{"compound": "Cl_O defect in a-In-Ga-Zn-O with a cation ratio of In:Ga:Zn = 1:4:1", "system": "O site originally coordinated by two Ga (1.83, 1.87 Å) and one In (2.25 Å), Fermi level at the CBM, referenced to ½Cl2 and ½O2", "method": "DFT-HSE06", "remark": "a learned potential made the glass; not checked against measurements; one site in one model", "ΔEf (charge +1) [eV]": 2.08, "ΔEf (charge -1) [eV]": 3.16}